DFT results

Q: What does PET-OMat-S (machine-learned potential) give for Ni3CoZr2Ge3 (space group Amm2) (+2% biaxial strain in the (001) plane)?
A: The volume is 15 Å³/atom.

Task: estimate the r2SCAN result for ZrCu (space group Cm).
Answer: DOS near EF (about ±0.2 eV) 0.923 states/eV per atom

Q: What does PBEsol give for MnLi2TeO6 (space group R3) (spins 120° spiral)?
A: The net spin moment is 0.0 μ_B/atom.

Q: What does vdW-DF-C09 give for ordered In0.5Ga0.5S0.25Se0.75 (space group Pm)?
A: The average electron effective mass is 0.14 m0.

Task: estimate the r2SCAN result for Cu4O3 (space group I41/amd) (-0.8% biaxial strain in the (110) plane).
Answer: out-of-plane strain ε⊥ for the (110) orientation 1.436 %

Q: What does PBEsol give for Pt3Ti (space group Pmmn) (on the lattice of TiNi3)?
A: The R at 589 nm is 50.26 % and the k (589 nm) is 2.616.

Q: What does MACE-MPA-0 (machine-learned potential) give for Sn4Ni4Y3 (space group Immm)?
A: The volume is 20 Å³/atom.

Task: estimate the rev-vdW-DF2 result for fcc titanium.
Answer: computed VBM–CBM gap 0.0 eV
In the lab, Ti (P63/mmc) shows a band gap of 0 eV (a metal, no gap).

Task: estimate the MS-PBEl result for Sr2CoPd3Ge4 (space group P-4m2).
Answer: computed VBM–CBM gap 0.0 eV

Q: What does HSE06 give for VPt2S6 (space group R-3) (spins alternating (10-10) planes) (remark: doubtful: the cells may differ in a second way, such as a distortion that only some of them made, so their differences needn't come from the stated change)?
A: The computed VBM–CBM gap is 0.7 eV.

Q: What does PBEsol give for Cu2ScLuO2Se2 (space group P4mm) (at 20 GPa)?
A: The volume is 13 Å³/atom.

Q: What does r2SCAN give for VMnNi2 (space group I4/mmm) (remark: doubtful)?
A: The volume is 12 Å³/atom.

Task: estimate the r2SCAN result for AlCuSeS (space group P-4).
Answer: ρ 4.203 g/cm^3, mean nearest-neighbor separation 2.324 Å, lattice parameter a 5.444 Å, c 10.75 Å and average nearest-neighbor distance at the 4-coordinate Al site 2.331 Å

Task: estimate the MACE-MPA-0 (machine-learned potential) result for ZnNiC6N6 (space group Fm-3m).
Answer: modulus of rigidity (Hill average) 12.77 GPa, aggregate Young's modulus Y (VRH) 35.79 GPa, c11 99.16 GPa, c12 40.77 GPa, c44 6.79 GPa and VRH Poisson's ratio 0.401

Task: estimate the HSE06 result for Zr3MnO (space group Cmcm).
Answer: computed VBM–CBM gap 0.0 eV

Task: estimate the vdW-DF-cx result for KBrF2 (space group R-3m).
Answer: c44 -1.45 GPa